Calculated properties

Task: estimate the HSE result for Mg on Al's site next to Si on Al's site in alpha-Al2O3 (space group R-3c) (charge +1, spin 1/2, about C1 symmetry, nucleus: O with 3 Al at 1.85 to 1.92 Å and 1 Mg at 2.09 Å, 2.68 Å from the atom with the most spin).
Answer: principal ¹⁷O hyperfine value (smallest in size) 1.87 MHz, principal ¹⁷O hyperfine value (middle in size) 1.92 MHz, principal ¹⁷O hyperfine value (largest in size) -11.8 MHz and core-polarization part of the isotropic ¹⁷O hyperfine coupling 3.50 MHz

Q: What does HSE give for the N-Y pair (N_O–Y_Hf) in ordered Hf0.5Zr0.5O2 (space group Pc) (polar orthorhombic phase, Hf and Zr in alternate (001) planes, charge +3, spin 1/2, on the O site with 2 Hf and 1 Zr at a mean 2.11 Å, about C1 symmetry, nucleus: O with 1 N at 1.35 Å, 1 Hf at 2.23 Å, 1 Zr at 2.34 Å and 1 Y at 2.45 Å, 1.35 Å from the atom with the most spin)?
A: The principal ¹⁷O hyperfine value (smallest in size) is 5.22 MHz, the principal ¹⁷O hyperfine value (middle in size) is 7.85 MHz, the principal ¹⁷O hyperfine value (largest in size) is -65.4 MHz and the core-polarization part of the isotropic ¹⁷O hyperfine coupling is 17.5 MHz.

Task: estimate the HSE result for W on In's site next to interstitial F in InGaZnO4 (space group P2/m) (Ga and Zn ordered in rows, charge +1, spin 1/2, on the In site with 6 O at a mean 2.19 Å, about Cs symmetry, nucleus: O with 1 Zn at 2.05 Å, 1 W at 2.08 Å and 2 In at 2.13 to 2.19 Å, 2.08 Å from the atom with the most spin, mean of 2 alike) (remark: sensitive to the k-mesh).
Answer: principal ¹⁷O hyperfine value (smallest in size) 1.58 MHz, principal ¹⁷O hyperfine value (middle in size) 3.74 MHz, principal ¹⁷O hyperfine value (largest in size) -9.33 MHz and core-polarization part of the isotropic ¹⁷O hyperfine coupling 1.29 MHz

Task: estimate the HSE result for vanadium (V, which isn't a vacancy) on Hf's site in monoclinic HfO2 (space group P21/c) (charge -2, spin 3/2, about C1 symmetry, nucleus: O with 3 Hf at 2.07 to 2.12 Å, 2.67 Å from the atom with the most spin).
Answer: principal ¹⁷O hyperfine value (smallest in size) -6.02 MHz, principal ¹⁷O hyperfine value (middle in size) -6.19 MHz, principal ¹⁷O hyperfine value (largest in size) -9.38 MHz and core-polarization part of the isotropic ¹⁷O hyperfine coupling 0.60 MHz

Q: What does HSE give for the F-Mg pair (F_O–Mg_Ti) in rutile TiO2 (space group P42/mnm) (charge 0, spin 1/2, about C1 symmetry, nucleus: O with 3 Ti at 1.92 to 2.05 Å, 2.77 Å from the atom with the most spin, mean of 2 alike) (remark: this charge is never the stable one)?
A: The principal ¹⁷O hyperfine value (smallest in size) is 0.08 MHz, the principal ¹⁷O hyperfine value (middle in size) is 0.16 MHz, the principal ¹⁷O hyperfine value (largest in size) is -9.45 MHz and the core-polarization part of the isotropic ¹⁷O hyperfine coupling is 2.53 MHz.

Q: What does HSE give for Li on the Zr site in monoclinic ZrO2 (charge -2, spin 1/2, about C1 symmetry, nucleus: O with 3 Zr at 2.03 to 2.18 Å, 2.85 Å from the atom with the most spin) (remark: this charge is never the stable one)?
A: The principal ¹⁷O hyperfine value (smallest in size) is -0.03 MHz, the principal ¹⁷O hyperfine value (middle in size) is -0.39 MHz, the principal ¹⁷O hyperfine value (largest in size) is -16.7 MHz and the core-polarization part of the isotropic ¹⁷O hyperfine coupling is 4.52 MHz.

Q: What does HSE give for Be on Ga's site next to F on O's site in beta-Ga2O3 (space group C2/m) (charge +1, spin 1/2, on the Ga site with 4 O at a mean 1.84 Å and the O site with 3 Ga at a mean 1.91 Å, about C1 symmetry, nucleus: O with 3 Ga at 1.87 to 1.99 Å, 2.43 Å from the atom with the most spin)?
A: The principal ¹⁷O hyperfine value (smallest in size) is -11.2 MHz, the principal ¹⁷O hyperfine value (middle in size) is -11.2 MHz, the principal ¹⁷O hyperfine value (largest in size) is -116 MHz and the core-polarization part of the isotropic ¹⁷O hyperfine coupling is 29.8 MHz.

Task: estimate the HSE result for the N-Na pair (N_O–Na_i) in alpha-quartz SiO2 (space group P3221) (charge -1, spin 1/2, about C1 symmetry, nucleus: O with 2 Si at 1.59 to 1.66 Å, 1.66 Å from the atom with the most spin) (remark: this charge is never the stable one).
Answer: principal ¹⁷O hyperfine value (smallest in size) -13.9 MHz, principal ¹⁷O hyperfine value (middle in size) -14.1 MHz, principal ¹⁷O hyperfine value (largest in size) -19.8 MHz and core-polarization part of the isotropic ¹⁷O hyperfine coupling 1.03 MHz

Task: estimate the HSE result for the Al-Ca pair (Al_Y–Ca_Y) in C-type Y2O3 (charge 0, spin 1/2, on the Y site with 6 O at a mean 2.28 Å and the Y site with 6 O at a mean 2.28 Å, about C1 symmetry, nucleus: O with 2 Y at 2.22 to 2.28 Å and 1 Ca at 2.37 Å, with the most spin) (remark: a lower, rearranged state exists).
Answer: principal ¹⁷O hyperfine value (smallest in size) 79.6 MHz, principal ¹⁷O hyperfine value (middle in size) 81.1 MHz, principal ¹⁷O hyperfine value (largest in size) -285 MHz and core-polarization part of the isotropic ¹⁷O hyperfine coupling 104 MHz

Task: estimate the HSE result for the Na-vacancy pair (Na_Mg–V_O) in periclase (MgO) (charge 0, spin 1/2, about C4v symmetry, nucleus: O with 6 Mg at 2.09 to 2.13 Å, 2.09 Å from the atom with the most spin, mean of 4 alike).
Answer: principal ¹⁷O hyperfine value (smallest in size) -14.5 MHz, principal ¹⁷O hyperfine value (middle in size) -14.5 MHz, principal ¹⁷O hyperfine value (largest in size) -24.4 MHz and core-polarization part of the isotropic ¹⁷O hyperfine coupling 2.33 MHz

Q: What does HSE give for F on the O site in zircon-type ZrSiO4 (charge 0, spin 1/2, about Cs symmetry, nucleus: O with 1 Si at 1.63 Å and 2 Zr at 2.20 to 2.26 Å, 2.26 Å from the atom with the most spin) (remark: this charge is never the stable one)?
A: The principal ¹⁷O hyperfine value (smallest in size) is 4.80 MHz, the principal ¹⁷O hyperfine value (middle in size) is 6.74 MHz, the principal ¹⁷O hyperfine value (largest in size) is 6.76 MHz and the core-polarization part of the isotropic ¹⁷O hyperfine coupling is -0.83 MHz.

Q: What does HSE give for Mo on the Ge site in rutile GeO2 (space group P42/mnm) (charge 0, spin 1, about D2h symmetry, nucleus: O with 2 Ge at 1.86 to 1.88 Å and 1 Mo at 1.99 Å, 1.99 Å from the atom with the most spin, mean of 4 alike)?
A: The principal ¹⁷O hyperfine value (smallest in size) is 2.56 MHz, the principal ¹⁷O hyperfine value (middle in size) is -2.92 MHz, the principal ¹⁷O hyperfine value (largest in size) is 5.42 MHz and the core-polarization part of the isotropic ¹⁷O hyperfine coupling is 1.82 MHz.

Task: estimate the HSE result for Cr on the Sn site in rutile SnO2 (charge 0, spin 1, about D2h symmetry, nucleus: O with 1 Cr at 1.93 Å and 2 Sn at 2.11 Å, 1.93 Å from the atom with the most spin, mean of 2 alike).
Answer: principal ¹⁷O hyperfine value (smallest in size) -0.03 MHz, principal ¹⁷O hyperfine value (middle in size) 4.48 MHz, principal ¹⁷O hyperfine value (largest in size) 11.4 MHz and core-polarization part of the isotropic ¹⁷O hyperfine coupling -3.92 MHz

Task: estimate the HSE result for vanadium (V, which isn't a vacancy) on La's site in hexagonal La2O3 (space group P-3m1) (charge +1, spin 1/2, about Cs symmetry, nucleus: O with 1 V at 1.83 Å and 3 La at 2.41 Å, 1.83 Å from the atom with the most spin).
Answer: principal ¹⁷O hyperfine value (smallest in size) 8.65 MHz, principal ¹⁷O hyperfine value (middle in size) 9.43 MHz, principal ¹⁷O hyperfine value (largest in size) -18.2 MHz and core-polarization part of the isotropic ¹⁷O hyperfine coupling 3.92 MHz

Task: estimate the HSE result for As on the O site in bixbyite In2O3 (charge +2, spin 1/2, about C1 symmetry, nucleus: O with 4 In at 2.12 to 2.25 Å, 2.95 Å from the atom with the most spin) (remark: this charge is never the stable one).
Answer: principal ¹⁷O hyperfine value (smallest in size) -8.43 MHz, principal ¹⁷O hyperfine value (middle in size) -8.66 MHz, principal ¹⁷O hyperfine value (largest in size) -35.7 MHz and core-polarization part of the isotropic ¹⁷O hyperfine coupling 7.46 MHz

Q: What does HSE give for Ni on the Hf site in HfSiO4 (space group I41/amd) (charge -1, spin 3/2, about Cs symmetry, nucleus: O with 1 Si at 1.62 Å, 1 Ni at 2.13 Å and 1 Hf at 2.21 Å, 2.13 Å from the atom with the most spin)?
A: The principal ¹⁷O hyperfine value (smallest in size) is -14.4 MHz, the principal ¹⁷O hyperfine value (middle in size) is -14.4 MHz, the principal ¹⁷O hyperfine value (largest in size) is -25.4 MHz and the core-polarization part of the isotropic ¹⁷O hyperfine coupling is 2.31 MHz.